At the DFT (r2SCAN) level, Pt4Mn3Fe (space group I4/mmm) (remark: not the ground state) shows a net spin moment of 2.16 μB/atom.
According to mTASK, Ag3P11 (space group Cm) (-4.5% biaxial strain in the (001) plane, other dimensions held) has a m_h* (harmonic average over directions) of 0.296 m_0.